According to r²SCAN+rVV10//rev-vdW-DF2, N(CH3)2 on Al-precovered (17.2 nm⁻²), Al-terminated Al3Ta(110) (cell cross-section 1.4 nm^2) (remark: the same calculation in rev-vdW-DF2 missed its lab check on clean surfaces) has an energy of formation from CH4(g), NH3(g) and H2(g) of 0.76 eV and a weakening of adsorption relative to the clean surface (positive if weaker) of -0.07 eV.
According to LC-ωPBE-D3(BJ)/SMD//B3LYP-D4, F⁻ attack on a GeH2F-SiH3 cluster representing SiGe with Ge–Si bond rupture in aqueous medium (direct mechanism with no adduct intermediate, 3 additional explicit waters, etchant concentration 1 mol/L) (remark: this method missed its lab check) has a G_rel of the reactant complex (RC) at 25 °C, with the infinitely separated reactants set to zero of 40.9 kJ mol⁻¹, a Gibbs energy of the first transition state relative to the separated reactants (Ge-F forms, Ge-O forms and Ge-Si breaks, 25 °C) of 164.5 kJ/mol, a G(intermediate) − G(separated reactants) at 25 °C (bond broken, new group on the center) of 155.7 kJ mol⁻¹, a ΔG of TS2 vs. separated reactants (H transfer, 25 °C) of 151.9 kJ mol⁻¹ and a free energy of the product complex with respect to the isolated reactants at 25 °C of 1.3 kJ mol⁻¹.
According to LDA, a heterobilayer of PtSSe over PtSe2, stacked AbC BaC, with atomic planes Se, Pt, S from the bottom up in the upper layer (bottom-up stacking notation, uppercase anions, strained into a commensurate 1×1 cell) (remark: not checked against measurements) has a ΔE vs. AbC AcB stacking of -3.12 meV per unit cell, an interlayer separation measured between the facing planes of atoms of 2.699 Å, a potential step ΔV (upper minus lower vacuum) of -764.6 mV, an interlayer shear mode frequency in the rigid-layer approximation of 21.1 cm-1 and a rigid-layer LBM frequency of 31.1 cm-1.
According to HSE06 ΔSCF on r²SCAN+rVV10 geometries, a surface Zr atom (bonded to 6 O, and to N of the adsorbate; 1.0 Å below the adsorbate-free surface's top heavy atom; one of 3 alike) beside intact adsorbed ZrCp(NMe2)3 on clean monoclinic ZrO2(-111) surface (surface coverage 0.75 nm⁻²) (remark: its lab check passed, but had no case like this; its calibration, in a metal, may not carry over; less sure for a transition metal in a compound) has a BE(Zr 3d5/2) relative to E_vac of the surface prior to adsorption (single-line experimental calibration) of 186.75 eV.
At the r²SCAN + one-dimensional multiphonon theory with HSE06 coupling level, a vanadium interstitial defect next to a substitutional gold dopant in Si (elemental silicon) (μ_tot(q = +1) = 1 μB, μ_tot(q = 0) = 2 μB) (remark: may be a broken-symmetry spin state; from an extrapolated curve; other routes probably dominate; such values missed their lab check badly, and real capture can be far faster) shows a hole capture cross section by direct multiphonon emission at 300 K for the defect in charge state 0 of 9.4e-16 cm².
At the rev-vdW-DF2 level, an ordered monolayer of the alkyne C10H18 (R-C≡CH → RCC* + ½ H2, R = octyl) on bare RuAl(110) (3.99 molecules per nm², 1 per cell) (remark: r2SCAN+rVV10's magnetism here may be an artefact) shows a total number of gauche linkages in the tails of 0 per cell, a number of adsorbate–surface bonds averaged over the molecules of 6 per molecule, an average adsorbate–substrate bond length d(C–Al) of 2.04 Å and an average adsorbate–substrate bond length d(C–Ru) of 2.18 Å.
At the harmonic transition-state theory on r²SCAN+rVV10//rev-vdW-DF2 level, the reaction Ti(CH3CH(CH3)O)4* → Ti(CH3CH(CH3)O)3* + CH3CH(CH3)O* on Si-terminated C54-TiSi2(111) precovered with 8.8 Si per nm² (cell cross-section 1.82 nm^2) (remark: the same calculation in rev-vdW-DF2 missed its lab check on clean surfaces' barriers; the search may have missed a lower arrangement of the layer; the path may rise further; only an estimate, as no saddle converged; may be too fast, as any rise to the separated fragments isn't counted) shows a log10 of the forward rate coefficient in s⁻¹ at 200 °C of 9.3, a log10 of the forward rate coefficient in s⁻¹ at 300 °C of 9.8, a log10 of the forward rate coefficient in s⁻¹ at 400 °C of 10.2 and a log10 of the fraction of gas-phase collisions with the surface that lead to reaction at 300 °C of 0.0.
At the HSE06 level, O vacancy near the amorphous Hf0.5Zr0.5O2/amorphous SiO2 interface (0.3 Å from interface 1 on the amorphous Hf0.5Zr0.5O2 side) (remark: one site in one model; a metastable level; a lower structure may be missing; this method missed its lab check) shows a thermodynamic transition level ε(+2/+1) relative to the valence band maximum of amorphous Hf0.5Zr0.5O2 of 4.09 eV.
At the r²SCAN+rVV10 level, a single Pd adatom on a bare wurtzite ZnO (10-10) slab (remark: this method missed its lab check on metal adatoms) shows an Ead, free-atom reference (negative for exothermic adsorption) of -2.223 eV.
At the PBEsol (partly with r²SCAN force constants) + T-matrix level, the point defect Fe(Al) in alpha-aluminium oxide (q = +2, 3 unpaired spins) (remark: not checked against measurements; the defect's scattering is probably a little low; a charged defect's resonance can depend on the cell's size; leaves out scattering by the defect's spin or reorientation) shows a lowest phonon resonance frequency (sharp or broad resonance) in the scattering phase shifts of 10 THz.
According to RPBE//rev-vdW-DF2, Hf(HN(CH3)2)CpN adsorbed on Hf/N-terminated HfN(100) (remark: the same calculation in rev-vdW-DF2 missed its lab check) has a formation energy referenced to solid Hf and gas-phase CH4, NH3 and H2 of 7.60 eV.
At the RPBE level, Co/Mo(110) (single adatom, 1.5% biaxial tensile strain) (remark: the same calculation in r2SCAN+rVV10 missed its lab check on metal adatoms; functionals disagree on its spin) shows an Ead, free-atom reference (negative for exothermic adsorption) of -3.958 eV.
According to PBEsol, Al3Ru2 [I4/mmm] (structure type Os2Al3, shear plane (110), shear direction [1-10], other σij = 0) has a shear stress (true) at 17.5% applied shear strain of 14.3 GPa, a shear stress (true) at 18.4% applied shear strain of 14.1 GPa, a shear stress (true) at 19.2% applied shear strain of 13.6 GPa and a shear stress (true) at 21% applied shear strain of 12.6 GPa.
At the r²SCAN+rVV10 level, Ru_3 cluster on TiN(111) with NH at 100% of the next-layer N sites (remark: an idealized termination; this method missed its lab check; reactions weren't searched for, so a lower one may exist) shows an energy difference E(surface bonds broken) − E(lowest intact form) of -4.08 eV.
At the rev-vdW-DF2 level, HCO adsorbed on Ru(0001) precovered with 5.9 CO per nm² (1.02 nm² cell) (remark: an adsorbed state may be short-lived) shows a smallest bond length between C of the adsorbate and Ru of the surface of 2.07 Å, a smallest bond length between O of the adsorbate and Ru of the surface of 2.07 Å, a d_C–H of the adsorbed species of 1.11 Å and a d_C–O of the adsorbed species of 1.31 Å.
According to r²SCAN, the P(Si)-N(O) complex in zircon-type hafnium orthosilicate (charge 0, atom: P with 1 N at 1.55 Å and 3 O at 1.57 to 1.58 Å, part of the defect) has a ground-state q_Bader(P) of 3.64 e.
At the HSE06 level, near-interface trivalent silicon (two Si back bonds, one O back bond), HfO2 on Si(001) (0.6 Å into the Si from interface 2, the lower (001) face of Si against HfO2, total charge 0, reaction: Si-H + H2O → Si-OH + H2) (remark: one path at one site in one model; more than one step, with one saddle converged; not checked against measurements) shows a relative energy of the transition structure (zero: neutral passivated defect alone + gaseous H2O) of 1.68 eV.
According to r²SCAN on r²SCAN+rVV10 geometries, a Hf atom (bonded to 3 N and C, and to 3 W of the surface) of intact adsorbed HfCp(NMe2)3 on clean W(110) surface (surface coverage 0.88 nm⁻²) (remark: partly dissociated, with a bond stretched by over 18%) has a Bader atomic charge q(Hf) in the electronic ground state of 2.06 e, a Bader charge on Hf in the core-hole state, including the charge of the hole of 1.72 e and a Bader electron gain ΔN of the adsorbate in response to core ionization (overestimates the transferred charge) of 1.14.
According to ωB97M-V/SMD//B3LYP-D4, cleavage of the Si-O bond of Si(CH3)2-O by HF2⁻ in aqueous solution, ring Si(CH3)2O(SiH2O) (cluster model of a low-k organosilicate) (associative pathway, 3 additional explicit waters, etchant concentration 1 mol/L) (remark: this method missed its lab check; no saddle was found, so a constrained structure stands in for it) has an electronic energy of the second saddle point (Si-O breaking) relative to the separated-reactant asymptote of -35.0 kJ mol⁻¹.
At the ωB97M-V/SMD//B3LYP-D4 level, H3PO4-mediated Si–N bond breaking with H3O⁺ participation in the Si(NHSiH3)F2-NHSiH3 cluster model of SiN_x in aqueous media (3 more waters included explicitly, 1 mol dm⁻³ etchant with its components already associated, proceeds associatively) (remark: this method missed its lab check) shows an electronic energy of the reactant complex relative to the isolated reactants of -22.7 kJ mol⁻¹, an electronic energy of the first transition state (Si-O bond formation) relative to the separated reactants of -18.3 kJ mol⁻¹, an Eel(INT1, adduct) − Eel(separated reactants) of -68.4 kJ mol⁻¹, an INT2 (adduct) electronic energy relative to infinitely separated reactants of -83.4 kJ mol⁻¹ and an Eel(product complex) − Eel(separated reactants) of -127.7 kJ mol⁻¹.
According to harmonic transition-state theory on RPBE//rev-vdW-DF2, the reaction AlH2(Cp)* → AlH2* + (Cp)* on Al-terminated NiAl(100) (remark: an adsorbate's ring lies on the surface, and has nearly left its metal; the barrier may be far too high, as the top wasn't joined to the reactant; no saddle, as the path falls straight to the products) has a log10 of the forward rate coefficient in s⁻¹ at 200 °C of 9.0, a log10 of the forward rate coefficient in s⁻¹ at 300 °C of 9.9 and a log10 of the forward rate coefficient in s⁻¹ at 400 °C of 10.5.
According to r²SCAN, an O atom (bonded to 2 In and 1 Ga; 3.45 Å from the defect) at an O vacancy (charge +2; the missing O was bonded to 3 Ga; nearest metals Ga at 1.7 Å, Ga at 2.3 Å, Ga at 2.3 Å, Ga at 3.4 Å and Ga at 3.6 Å) in amorphous In-Ga-Zn oxide (In:Ga:Zn = 1:4:1) (remark: such values missed their lab check; a learned potential made the glass; the sign means little, as η is near 1) has a ¹⁷O quadrupole coupling C_Q (eQV_zz/h) of 4.48 MHz and a ηQ of 0.93.
At the r²SCAN-D4//ωB97X-D3(BJ) level, the gas-phase dissociative ionization e⁻ + Te(NH2)(NHtBu) → Te(NHtBu) + NH2⁺ + 2 e⁻ (remark: not checked against measurements) shows a thermochemical threshold at 0 K of 13.13 eV.
According to r²SCAN+rVV10, the band of the Mo-O stretch of O bonded to Mo and Si (mixed with the Si-O stretch of O bonded to Mo and Si; one mode per cell) at the reacting site before the step O-MoCl4* + AlEt3 → O-MoEtCl3* + AlEt2Cl (earlier: MoCl5 binds at O-H and loses Cl as HCl) on α-cristobalite SiO2(101) with 4.9 single silanols per nm² (1.6 nm² cell) (remark: not checked against measurements) has an infrared intensity per cell for polarization perpendicular to the surface of 370 km/mol.